DFT results

Crystal; System; Method; Remark; Principal ²⁰⁹Bi hyperfine value (smallest in size) [MHz]; Principal ²⁰⁹Bi hyperfine value (middle in size) [MHz]; Principal ²⁰⁹Bi hyperfine value (largest in size) [MHz]
cubic yttrium oxide; Bi_{Y}, charge +1, spin 1/2, on the Y site with 6 O at a mean 2.28 Å, about S6 symmetry, nucleus: Bi with 6 O at 2.25 to 2.26 Å, part of the defect and with the most spin; HSE06; "this charge is never the stable one; the isotropic part lacks core polarization"; 26644; 26644; 26652